First-principles data

Crystal	Symmetry	System	Theory	Remark	Result
fluorinated rutile SnO2(110), with 9.3 F per nm²	-	reaction Sn* + 4 F* + 4 Al(CH3)3(g) → Sn vacancy + Sn(CH3)4(g) + 4 AlF(CH3)2(g) at a top Sn atom (originally bonded to 5 O and 1 F), 1.29 nm² cell	r²SCAN+rVV10	this method missed its lab check on which materials etch; sensitive to the slab's thickness; the last uptake includes an O atom's return to its site	overall reaction energy per atom removed 0.62 eV
vacuum-separated HfO2 (110) slab containing 6 cation planes and constructed from the non-centrosymmetric orthorhombic structure (space group Pca2_1)	-	polar along c, both faces bare	HSE06 on r²SCAN+rVV10 geometries	not checked against measurements	surface energy (mean of both faces) 1.65 J/m²; energy relative to the bulk monoclinic (P21/c) phase 698.1 meV per cation; energy of the crystal that it was cut from relative to the bulk monoclinic (P21/c) phase 72.4 meV per cation; magnitude of the difference between its faces' vacuum levels 0.00 eV
gas-phase diatomic CI dissociating to C + I	-	-	CCSD(T)//ωB97X-D3(BJ)	not checked against measurements	bond dissociation energy at 0 K 2.64 eV
Zn(H3SiO4)(H2O)5⁺ (aq)	-	octahedral, singlet, ligand bound by 1 O, protonated at O ×3; ligand, in any protonation state: silicate	B3LYP-D4/C-PCM with 12 explicit outer waters	-	mean bond length from Zn to the ligand's O 2.019 Å; mean bond length from Zn to water 2.175 Å; number of hydrogen bonds donated to the outer waters 9; number of hydrogen bonds accepted from the outer waters 7
non-crystalline Al2SiO5	-	one N2 molecule, in the bottleneck ring (2 Al, 3 Si, 5 O) of one supercell, centered 1.59 Å from the nearest atom of the undistorted network, nearest contact 2.05 Å (N–Al)	transition-state theory on r²SCAN+rVV10	not checked against measurements; a learned potential made the glass; uncertain by an order of magnitude or more; a real film may be far more permeable	log10 of the permeability in mol/(m s Pa) (that cell's, dilute gas, 25 °C) -74.1; log10 of the permeability in mol/(m s Pa) (that cell's, dilute gas, 200 °C) -52.7; log10 of the permeability in mol/(m s Pa) (that cell's, dilute gas, 400 °C) -41.7; log10 of the permeability in mol/(m s Pa) (that cell's, dilute gas, 900 °C) -30.6
YF3 surface with (010) orientation	-	reaction Y* + TMEDA(g) → Y(TMEDA)* (TMEDA = tetramethylethylenediamine) at a top Y atom (originally bonded to 8 F), simulation cell with a 1.66 nm² cross-section parallel to the surface	ωB97M-V//r²SCAN+rVV10	not checked against measurements	reaction energy of the ligand's uptake -1.42 eV
Si–H bond-breaking reaction of the model silicon cluster SiH(SiH3)2-H with OH⁻ in water	-	4 additional explicit water molecules, 1 M etchant, associative pathway, not the lowest path found	ωB97M-V/SMD//B3LYP-D4	this method missed its lab check	Gibbs energy barrier at 25 °C (largest rise from the reactants or any minimum reached first) 73.4 kJ/mol
α-phase Al2O3(0001) surface after hydroxylation, with an areal density of bridging OH of 15.3 nm⁻²	-	reaction O-MoF5* + H2O → O-MoF4(OH)* + HF (co-reactant's ligand exchange; following O-H* + MoF6 → O-MoF5* + HF; the grafted Mo is bonded to one O of the surface), cell cross-section 1.37 nm² parallel to the surface	RPBE//r²SCAN+rVV10	not checked against measurements; other bonds change too	reaction energy (from the separated reactants to the separated products) -0.09 eV; desorption energy of the gaseous product -0.04 eV
P21/c HfO2 with 9.38% of the cations replaced by Ce	-	fully relaxed Hf29Ce3O64 supercell, one special quasi-random structure	hybrid DFT (HSE06)	not checked against measurements	shortest edge of the pseudocubic cell 5.172 Å; middle edge of the pseudocubic cell 5.196 Å; longest edge of the pseudocubic cell 5.348 Å
adsorbate layer of OH on Si-terminated C54-type TiSi2(111)	-	1.36 nm² of surface per periodic cell	RPBE//rev-vdW-DF2	not checked against measurements; the surface itself rearranges; may be far too high, as forms that rebuild the surface were set aside	mean formation energy per adsorbate (8.8 per nm², against H2O(g) and H2(g)) -0.70 eV; mean formation energy per adsorbate (11.0 per nm², against H2O(g) and H2(g)) -0.66 eV; mean formation energy per adsorbate (13.2 per nm², against H2O(g) and H2(g)) -0.61 eV
diamond (C)	-	vacancy–B complex (Vac_C–B_C), charge -1, spin 1, about C3v symmetry, nucleus: C with 4 C at 1.50 to 1.55 Å, 1.5 Å from the atom with the most spin, mean of 6 alike	DD-PBE0 on HSE06 geometries	-	isotropic ¹³C hyperfine coupling a -6.32 MHz; axial ¹³C hyperfine coupling b (A∥ = a + 2b) 1.08 MHz; net spin on the atom (in its Voronoi cell) 0.004 electrons
Si vacancy near the interface of SiO2 on 4H-SiC(11-20)	-	4-fold C-coordinated site in 4H-SiC, 3.8 Å away from interface 2	HISS	one site in one model; the defect moves or rebonds away from this site; the same calculation in HSE06 missed its lab check	transition level above valence band of 4H-SiC (+2/+1) 1.42 eV; transition level above valence band of 4H-SiC (+1/0) 2.35 eV; transition level above valence band of 4H-SiC (0/-1) 2.00 eV
amorphous InGaZnO_x (In/Ga/Zn molar ratio 1/1/4)	-	O atom (bonded to 2 Ga and 1 Zn; 1.82 Å from the defect) at interstitial H (charge -1; as a hydroxyl; nearest metals Ga at 2.4 Å, Zn at 2.5 Å, Zn at 2.6 Å, Ga at 2.8 Å and Ga at 3.0 Å)	LAK on r²SCAN geometries	such values missed their lab check; a learned potential made the glass; it may ionize in a larger cell; metals trap two of the electrons, and in HSE06 such forms are almost never as stable as charge +1	quadrupole coupling C_Q of ¹⁷O 4.29 MHz
ordered Hf0.5Zr0.5O2	P21	W on the Zr site, ordered phase of the alloy, optimal growth conditions for incorporation, chemical potentials of 0 eV (W) and -4.94 eV (Zr) relative to their elemental references	r²SCAN with HSE06 band edges	not checked against measurements	formation energy with Fermi level at valence band top (charge +2) -5.48 eV; formation energy with Fermi level at valence band top (charge +1) -2.43 eV; formation energy with Fermi level at valence band top (charge 0) 0.91 eV; formation energy with Fermi level at valence band top (charge -1) 5.96 eV; formation energy with Fermi level at valence band top (charge -2) 10.55 eV; formation energy with Fermi level at valence band top (charge -3) 15.41 eV
the reaction NH* → H* + N* on Ir(111) precovered with 5.8 NH per nm²	-	1.03 nm² cell	harmonic transition-state theory on rev-vdW-DF2	this method missed its lab check on clean surfaces' barriers; the layer rearranges into a higher form than its reference, and a lower one may exist	log10 of the forward rate constant in s⁻¹ (200 °C) 4.5; log10 of the forward rate constant in s⁻¹ (300 °C) 6.0; log10 of the forward rate constant in s⁻¹ (400 °C) 7.1; log10 of the backward rate constant in s⁻¹ (300 °C, per site at unit coverages) 5.0
gas-phase dissociative ionization e⁻ + GeMe3(SiMe3) → GeMe3 + SiMe3⁺ + 2 e⁻	-	-	r²SCAN-D4//ωB97X-D3(BJ)	not checked against measurements	thermochemical threshold energy at 0 K 9.32 eV